C₂H₆(ads) on clean Ti(0001), molecular adsorption, coverage 0.84 nm⁻² by r2SCAN+rVV10 (remark: the slab's magnetism is unchecked; the slab's magnetism is probably much exaggerated) -> ΔΦ_ads -0.30 eV, magnitude of the net Hirshfeld spin moment on the adsorbate 0.27 μ_B
AlCl3 adsorbed on Al-terminated γ-TiAl(110) precovered with 17.5 Al per nm², 1.37 nm² cell by rev-vdW-DF2 -> work-function difference between the surface with and without the adsorbate 0.51 eV, largest harmonic frequency of the adsorbed species 509 cm⁻¹
Ru(Me-amd)2(CO)2 adsorbed on Ru(0001) precovered with 10.1 H per nm², 1.59 nm² cell, Me-amd: N,N'-dimethylacetamidinate by rev-vdW-DF2 (remark: the search may have missed a lower arrangement of the layer) -> work-function difference between the surface with and without the adsorbate -1.13 eV